DFT results

Q: What does DD-r2SCANH with spin-orbit coupling give for rutile germania (space group P42/mnm, no. 136)?
A: The excess of the smallest direct bandgap over the fundamental bandgap at the DD-r2SCANH level is 0.00 eV.

Task: estimate the DD-r2SCANH with spin-orbit coupling result for WTeO6 (space group R-3, no. 148).
Answer: excess of the smallest direct bandgap over the fundamental bandgap at the DD-r2SCANH level 0.45 eV

Q: What does DD-r2SCANH with spin-orbit coupling give for SrMg2N2 (strontium magnesium nitride) (space group P-3m1, no. 164)?
A: The excess of the smallest direct bandgap over the fundamental bandgap at the DD-r2SCANH level is 0.00 eV.

Q: What does DD-r2SCANH give for magnesium phosphide (Mg3P2) (space group P-3m1, no. 164)?
A: The excess of the smallest direct bandgap over the fundamental bandgap at the DD-r2SCANH level is 0.90 eV.

Q: What does DD-r2SCANH with spin-orbit coupling give for YAl2SbSe6 (space group Pm, no. 6)?
A: The excess of the smallest direct bandgap over the fundamental bandgap at the DD-r2SCANH level is 0.33 eV.

Task: estimate the DD-r2SCANH with spin-orbit coupling result for NaAsS2 (space group P21/c, no. 14).
Answer: excess of the smallest direct bandgap over the fundamental bandgap at the DD-r2SCANH level 0.06 eV

Task: estimate the DD-r2SCANH result for LiAl7Si2N10 (space group P21, no. 4).
Answer: excess of the smallest direct bandgap over the fundamental bandgap at the DD-r2SCANH level 0.17 eV

Task: estimate the DD-r2SCANH with spin-orbit coupling result for LiBiF4 (lithium bismuth fluoride) (space group I41/a, no. 88).
Answer: excess of the smallest direct bandgap over the fundamental bandgap at the DD-r2SCANH level 0.27 eV

Task: estimate the DD-r2SCANH with spin-orbit coupling result for MgCd2TeO6 (space group P21/c, no. 14).
Answer: excess of the smallest direct bandgap over the fundamental bandgap at the DD-r2SCANH level 0.00 eV

Task: estimate the DD-r2SCANH with spin-orbit coupling result for RbW2SbO8 (space group Cc).
Answer: excess of the smallest direct bandgap over the fundamental bandgap at the DD-r2SCANH level 0.03 eV

Q: What does DD-r2SCANH with spin-orbit coupling give for BaZn3V2O8(OH)2 (space group R-3m, no. 166)?
A: The excess of the smallest direct bandgap over the fundamental bandgap at the DD-r2SCANH level is 0.18 eV.

Task: estimate the DD-r2SCANH with spin-orbit coupling result for Ca2Ge (space group Fm-3m).
Answer: excess of the smallest direct bandgap over the fundamental bandgap at the DD-r2SCANH level 0.00 eV

Task: estimate the DD-r2SCANH with spin-orbit coupling result for KBa4Sb3O (space group I4/mcm, no. 140).
Answer: excess of the smallest direct bandgap over the fundamental bandgap at the DD-r2SCANH level 0.06 eV

Q: What does DD-r2SCANH with spin-orbit coupling give for NaNbO2 (space group P63/mmc)?
A: The excess of the smallest direct bandgap over the fundamental bandgap at the DD-r2SCANH level is 0.10 eV.

Q: What does DD-r2SCANH with spin-orbit coupling give for CuPN2 (space group R-3m, no. 166)?
A: The excess of the smallest direct bandgap over the fundamental bandgap at the DD-r2SCANH level is 0.35 eV.

Q: What does DD-r2SCANH with spin-orbit coupling give for Cu2MgS2 (space group P-3m1)?
A: The excess of the smallest direct bandgap over the fundamental bandgap at the DD-r2SCANH level is 0.13 eV.